DFT results

Within PBEsol, Ra2LaAsO6 in Fm-3m, cubic is found to have a conduction-band effective mass of 0.57 m₀.
Within r2SCAN+rVV10, Hg2MnZnS2Se2 in P1 is found to have a conduction-band effective mass of 0.11 m₀.